Calculations on BaSrTi2O6 (Pm) (+0.8% biaxial strain in the (100) plane) with vdW-DF-cx yield a mean electron effective mass of 0.60 m_e.

Calculations on In4Se3S (P3m1) with PET-OMAD-S+D3(BJ) (machine-learned potential) yield a shear modulus (Hill average) of 17.10 GPa, a Young's modulus (Hill average) of 44.26 GPa, an elastic constant C11 of 67.51 GPa, an elastic constant C12 of 26.91 GPa, an elastic constant C13 of 18.46 GPa and an elastic constant C33 of 60.98 GPa.